{"compound": "orthorhombic HfO2 (hafnium oxide)", "space_group": "Pmn21", "method": "TASK", "computed VBM–CBM gap [eV]": 5.15, "measured": "HfO2 (phase not stated): band gap = 5.8 eV (approximate)"}
{"compound": "orthorhombic silicon disulfide", "space_group": "Ibam", "system": "-1.5% strain applied along the [100] axis", "method": "TASK", "computed VBM–CBM gap [eV]": 4.20}
{"compound": "rhombohedral Sr3Y4O9", "space_group": "R3", "method": "DFT-r2SCAN", "electron band mass [m₀]": 0.46}
{"compound": "MgVRu2", "space_group": "P4/mmm", "method": "PET-OMat-S (machine-learned potential)", "lowest zone-center optical phonon frequency (negative if imaginary) [cm⁻¹]": 69.60}
{"compound": "tetragonal AlLaPt", "space_group": "P4/nmm", "method": "DFT-PBEsol", "E_f [eV/atom]": -0.98}
{"compound": "orthorhombic BaCa5HfO8", "space_group": "Immm", "method": "DFT-HSE06", "maximum phonon frequency at Γ (simulation cell) [cm⁻¹]": 612.4, "E_mix (ref. Ba6HfO8 and Ca6HfO8, both Fm-3m) [meV/atom]": 58.42}
{"compound": "orthorhombic Sr2PtO4", "space_group": "Cmmm", "method": "B1WC", "computed lowest direct band-gap energy E_dir [eV]": 2.683}
{"compound": "hexagonal Ba2NiAgAs2", "space_group": "P-6m2", "method": "optB86b-vdW", "computed VBM–CBM gap [eV]": 0.00}
{"compound": "monoclinic MoSnPtS6", "space_group": "Cm", "method": "HISS", "remark": "doubtful", "computed VBM–CBM gap [eV]": 0.49}
{"compound": "orthorhombic YScPdCu", "space_group": "Amm2", "method": "DFT-PBEsol", "density of electronic states g(E) within roughly 0.2 eV on either side of the Fermi level [states/eV per atom]": 0.707, "average band velocity magnitude at E_F [10⁵ m/s]": 3.605, "modulus of rigidity (Hill average) [GPa]": 26.96, "Young's modulus E in the Hill approximation [GPa]": 73.49, "directionally averaged bare plasma frequency [eV]": 3.646, "directionally averaged resistivity–mean free path product [10⁻¹⁶ Ω m²]": 15.54}
{"compound": "cubic FeMo2Mn", "space_group": "F-43m", "method": "MACE-MPA-0 (machine-learned potential)", "isotropic aggregate V_P [km/s]": 5.842, "transverse wave speed c_T in a polycrystalline solid [km/s]": 3.043, "θ_D^el [K]": 420.5}
{"compound": "tetragonal IrIn2", "space_group": "I4/mcm", "method": "DFT-PBEsol", "cell parameter a [Å]": 6.423, "lattice parameter c [Å]": 5.712, "ρ [g cm⁻³]": 11.89, "mean distance to the closest neighbouring atom [Å]": 2.774}
{"compound": "orthorhombic RhPt3B4", "space_group": "C222", "method": "DFT-PBEsol", "remark": "doubtful: it relaxed to a cell whose proportions differ from the given one's by over 8%", "atomic volume [Å^3/atom]": 13.4}
{"compound": "trigonal W3VSi2C6", "space_group": "P3m1", "method": "MACE-MPA-0 (machine-learned potential)", "remark": "without LO-TO splitting", "highest phonon wavenumber at q = 0 (without LO–TO splitting) [cm⁻¹]": 710}
{"compound": "chalcopyrite zinc tin nitride", "space_group": "I-42d", "system": "ε_biax = +0.5% in the (001) plane", "method": "M06-SX", "atomic volume [Å^3/atom]": 13.4}
{"compound": "tetragonal La3Si2N3O4", "space_group": "I-4m2", "method": "MACE-MPA-0 (machine-learned potential)", "incompressibility [GPa]": 176}
{"compound": "GaB2As3", "space_group": "P3m1", "method": "DFT-HSE06", "computed VBM–CBM gap [eV]": 0.81}
{"compound": "hexagonal BaGaBO3F2", "space_group": "P63/m", "system": "in the BaAlBO3F2 lattice", "method": "DFT-r2SCAN", "mean distance to the closest neighbouring atom [Å]": 1.761, "mean distance d_avg of the 5 nearest atoms from the Ga site [Å]": 1.892}
{"compound": "rhombohedral BaGa", "space_group": "R-3m", "system": "[11-20] axis strained by +3%, remaining dimensions unchanged", "method": "DFT-r2SCAN", "lowest zone-center optical phonon frequency (negative if imaginary) [cm⁻¹]": 17.05}
{"compound": "orthorhombic SrZnO2 (strontium zinc oxide)", "space_group": "Pnma", "system": "pressure: 8 GPa", "method": "PET-OMat-S (machine-learned potential)", "lowest zone-center optical phonon frequency (negative if imaginary) [cm⁻¹]": 38.29}
{"compound": "trigonal Be3CdZn2S6", "space_group": "P3m1", "method": "PET-OMat-S (machine-learned potential)", "elastic modulus C44 [GPa]": 30.37, "Hill-averaged Poisson ratio": 0.284, "isotropic aggregate V_P [km/s]": 5.859, "transverse wave speed c_T in a polycrystalline solid [km/s]": 3.216, "θ_D^el [K]": 406.2}
{"compound": "In2Al5Sb4As3", "space_group": "R3m", "system": "at 3 GPa", "method": "AM05", "computed VBM–CBM gap [eV]": 0.49}
{"compound": "triclinic Na2YLiI5Br", "space_group": "P1", "method": "PET-OMat-S (machine-learned potential)", "atomic volume [Å^3/atom]": 38.6}
{"compound": "rhombohedral Ba3GeS2O3", "space_group": "R3m", "method": "r2SCAN+D3(BJ)", "hole effective mass m_h* harmonically averaged over directions [m₀]": 0.822}
{"compound": "orthorhombic BN (boron nitride)", "space_group": "Fmm2", "system": "shear strain of +3.6% between the [001] and [010] directions", "method": "DFT (LDA)", "lowest zone-center optical phonon frequency (negative if imaginary) [cm⁻¹]": 730.4}
{"compound": "rhombohedral antimony telluride", "space_group": "R-3m", "system": "shear strain of +3.6% between the [1-100] and [11-20] directions", "method": "r2SCAN+D4", "computed lowest direct band-gap energy E_dir [eV]": 0.181}
{"compound": "trigonal BaCaCu2P2", "space_group": "P-3m1", "method": "DFT-HSE06", "E_f [eV/atom]": -0.92}
{"compound": "tetragonal La3RuZn2", "space_group": "P4/mmm", "method": "BEEF-vdW", "lowest zone-center optical phonon frequency (negative if imaginary) [cm⁻¹]": 60.09}
{"compound": "MgCdHgS3", "space_group": "Cm", "method": "DFT-HSE06", "computed VBM–CBM gap [eV]": 2.14}
{"compound": "monoclinic Ni4Ga4SiGe", "space_group": "C2/m", "method": "DFT-PBEsol", "atomic volume [Å^3/atom]": 13.3}
{"compound": "monoclinic Au2Ga2SeS3", "space_group": "Cm", "method": "DFT-PBEsol", "lowest zone-center optical phonon frequency (negative if imaginary) [cm⁻¹]": 53.02}
{"compound": "tetragonal SrCuAlSi2", "space_group": "I-4m2", "method": "DFT-r2SCAN", "density of electronic states g(E) within roughly 0.2 eV on either side of the Fermi level [states/eV per atom]": 0.207}